Simulation summary

1. a-In-W-Zn-O (In:W:Zn = 3:1:2) containing an H_i defect, averaged over samples, Fermi level at EC, chemical potential from ½H₂: DD-PBE0 (remark: a learned potential made the glass; not checked against measurements; single trapped electrons weren't searched, and may be lower in hybrids) defect formation energy at the lowest-energy site, q = +1 -0.33 eV, defect formation energy at the lowest-energy site (q = -1, only the hydride counted for q = -1) -0.31 eV
2. hydrogen interstitial defect in a-In-Si-O, In/Si = 14/1, realization no. 2 of the 152-atom cell, electron chemical potential at the CBM, atomic reference ½H₂: HSE06 (relaxed in HSE06) (remark: a learned potential made the glass; not checked against measurements; includes a lasting rearrangement of the glass) lowest formation energy over all sites for a hydroxyl next to two trapped electrons at charge -1 0.15 eV